Computed values

[r2SCAN+rVV10] bare (110) face of tungsten, reaction MoO2Cl2 → MoO2Cl* + Cl* at a full inhibitor layer of butylphosphonic acid (bound by BuPO3H2 → PC4H10O3* + ½ H2; 5.4 per nm²), in-plane cell area 1.48 nm² (remark: not checked against measurements; an inhibitor lifts off the surface, over an unknown barrier; from a constrained structure, not a true saddle; includes a rearrangement of the surface; the inhibitors move aside, over an unknown barrier; the top may be a constrained point on the way into the layer): ΔE‡ relative to the separated reactants = 0.53 eV